Crystal; Symmetry; Case; experiment; Method; Remark; Result
trigonal ZrAgKF6; #149; neutral potassium self-interstitial, 27-atom host supercell, chemical potentials taken from the elemental phases; -; OFR2; doubtful: it includes the strain energy of another functional's geometry; formation enthalpy -2.1 eV
PdNb2S4Se2; C2/m; Ga substituting for Pd, 1 in 5; -; r2SCAN+D3(BJ); -; "a-axis lattice constant 12.18 Å; unit cell dimension b 3.308 Å; length of lattice vector c 9.961 Å; average nearest-neighbor distance at the 4-coordinate dopant site 2.412 Å; change in cell volume per atom 0.619 %"
monoclinic Ni5Pt3Fe4; #6; neutral nickel-site vacancy (site 3 of 3), 24-site supercell; -; HSE; doubtful: the cells may be in different spin or electronic states, so their differences needn't come from the stated change; "mean density of states in a window of roughly ±0.4 eV centred on E_F 0.294 states/eV per atom; near-E_F spin polarization -42.63 %; cell spin magnetic moment 36.31 μB; largest local magnetic moment (spin contribution) 3.522 μB"
monoclinic ordered CaTlSBr0.5Cl0.5; #6; -; -; r2SCANh; doubtful: it includes the strain energy of another functional's geometry; E_mix (ref. CaTlSCl and CaTlSBr, both R3m) 0.356 meV atom⁻¹
ZrCoPt2; I4/mmm; (100) surface, 3.9 Å film; -; HSE; doubtful; near-E_F spin polarization -3.72 %
orthorhombic ordered AlP0.25As0.25Sb0.5; #38; neutral arsenic-site vacancy, 48-site supercell; -; HSE; -; "computed largest E_g near the Fermi energy 0.548 eV; computed ε(lowest unoccupied) − ε(highest occupied) 0.000 eV"
orthorhombic ordered Mg0.75Zn0.25Ga (100) surface; #71; 4.5 Å thick film; -; r²SCAN; doubtful; mean density of states in a window of roughly ±0.2 eV centred on E_F 0.484 states/eV per atom
tetragonal ordered Fe3Ga0.2Al0.8; #123; -; -; HISS; doubtful: it relaxed to a cell whose proportions differ from the given one's by over 8%; "mean density of states in a window of roughly ±0.4 eV centred on E_F 0.337 states/eV per atom; near-E_F spin polarization -39.23 %; largest local magnetic moment (spin contribution) 3.121 μB"
monoclinic ordered W0.4Mo0.6S1.2Se0.8; #8; neutral tungsten-site vacancy (next to 3 S and 3 Se), 30-atom host supercell, chemical potentials taken from the elemental phases; -; r2SCAN+D3(BJ); -; formation enthalpy 6.0 eV
orthorhombic Rh3Ta2 (100) surface; #43; 9.4 Å thick film; -; r²SCAN; -; specific surface energy 2.5 J m⁻²
monoclinic Ga2Pd6Sc; #12; -; -; r2SCAN+D3(BJ); -; formation energy -0.7 eV per atom
HfZr3GaSi; C2; -; -; r²SCAN; -; "mean density of states in a window of roughly ±0.4 eV centred on E_F 0.744 states/eV per atom; shear modulus (VRH average) 80.84 GPa; Young's modulus (Voigt–Reuss–Hill average) 199.1 GPa; E_mix (ref. Zr4GaSi and Hf4GaSi, both I422) 2.643 meV atom⁻¹; Poisson's ratio ν_H in the Hill approximation 0.232; aggregate compressional wave velocity V_P 5.471 km s⁻¹"
SnCdP2 chalcopyrite; -; cobalt substitutional on cadmium, substituted fraction x = 1/8; undoped SnCdP2 (chalcopyrite, I-42d): band gap 1.17 eV; DD-r2SCANH; -; "computed largest E_g near the Fermi energy 1.270 eV; computed ε(lowest unoccupied) − ε(highest occupied) 1.270 eV; cell spin magnetic moment 3 μB; largest local magnetic moment (spin contribution) 2.455 μB"
trigonal ordered In0.25Al0.75As; #156; -; -; DD-r2SCANH; -; "computed largest E_g near the Fermi energy 1.996 eV; computed ε(lowest unoccupied) − ε(highest occupied) 1.996 eV"
hexagonal PdZr6Se2 (10-10) surface; #189; 12.9 Å thick film; -; HISS; -; mean density of states in a window of roughly ±0.2 eV centred on E_F 0.651 states/eV per atom
orthorhombic TlO4Br (001) surface; #62; 7.6 Å thick film; -; sX-LDA; -; ionization potential (IP) 8.6 eV
tetragonal LaCa6Te8; #139; neutral tellurium self-interstitial, 30-site supercell; -; HSE; doubtful: a missing or small moment may come from starting with too little spin, or none; mean density of states in a window of roughly ±0.4 eV centred on E_F 0.144 states/eV per atom
monoclinic PdN2O6; #14; ultrathin sheet, number of layers: 1; -; rVV10; -; CBM depth below vacuum 5.7 eV
monoclinic Sn5Ge4Si3; #6; neutral germanium-site vacancy (next to 2 Si and 2 Sn), 24-atom host supercell, chemical potentials taken from the elemental phases; -; MS-B86bl; doubtful: it includes the strain energy of another functional's geometry; formation enthalpy 1.3 eV
tetragonal Al3Ag4 (101) surface; #139; 8.5 Å thick film; -; r²SCAN; -; vacuum work function 4.1 eV
orthorhombic WYN3; #40; -; -; LDA; doubtful: it includes the strain energy of another functional's geometry; formation energy -1.5 eV per atom
MoNi2Si3; Pmc21; V substituting for Mo, 1 in 4; -; r2SCAN+rVV10; -; mean density of states in a window of roughly ±0.4 eV centred on E_F 0.265 states/eV per atom
tetragonal AuCo8 (001) surface; #139; 3.5 Å thick film; -; GGA-PBEsol; -; "mean density of states in a window of roughly ±0.2 eV centred on E_F 1.156 states/eV per atom; near-E_F spin polarization -70.55 %; largest local magnetic moment (spin contribution) 1.819 μB"
orthorhombic Cu2RbBr3; #63; neutral copper self-interstitial, 24-site supercell; -; HSE; -; "computed largest E_g near the Fermi energy 1.550 eV; computed ε(lowest unoccupied) − ε(highest occupied) 0.531 eV; cell spin magnetic moment 1 μB; largest local magnetic moment (spin contribution) 0.186 μB"
monoclinic ordered SnS0.2Te0.8; #12; neutral tin-site vacancy (site 3 of 3), 30-atom host supercell, chemical potentials taken from the elemental phases; -; HSE; doubtful: it includes the strain energy of another functional's geometry; formation enthalpy 0.6 eV
Rh2O3(II)-type Al2O3; -; selenium substitutional on aluminum, substituted fraction x = 1/16; -; r²SCAN; -; substitution energy E_sub 10.3 eV
rhombohedral ordered Sn0.5Ge0.5Se0.5Te0.5; #160; -; -; PET-MAD-S 1.6 (machine-learned potential); "doubtful: it relaxed to a cell whose proportions differ from the given one's by over 8%; without LO-TO splitting"; maximum zone-center phonon frequency (no LO-TO splitting) 177 1/cm
hexagonal MnCsBr3 (10-10) surface; #194; 6.5 Å thick film; -; r²SCAN; not the ground state; CBM depth below vacuum 2.6 eV
tetragonal ordered Mg0.5Cd0.25Hg0.25Se; #121; bismuth substitutional on selenium, substituted fraction x = 1/16; -; DD-r2SCANH; doubtful; "cell spin magnetic moment 1 μB; largest local magnetic moment (spin contribution) 0.322 μB"
TaMoRhCo; Fmmm; -; -; GAM; -; computed band gap E_g 0.0 eV
SrGd2O4; Fd-3m; Y substituting for Sr, 1 in 4; -; PET-OMat-S+D3(BJ) (machine-learned potential); -; substitution energy E_sub -0.6 eV
tetragonal VMo2O6 (001) surface; #136; 4.2 Å thick film; -; HISS; -; largest local magnetic moment (spin contribution) 2.202 μB